First-principles data

Crystal & Space group & Method & Result & experiment \\
\hline
HfTiCl8 & P2 & HSE06 & theoretical smallest direct gap 3.748 eV & - \\
Pt3Fe & C2/m & GGA-PBE & density 17.83 g/cm³; mean distance to the nearest neighbour 2.715 Å; lattice constant a 9.199 Å; lattice constant b 2.761 Å; lattice constant c 4.788 Å; β of the conventional cell 100.8 ° & Pt3Fe (isoferroplatinum, Pm-3m): density = 18.41 g/cm³ (calculated from X-ray cell) \\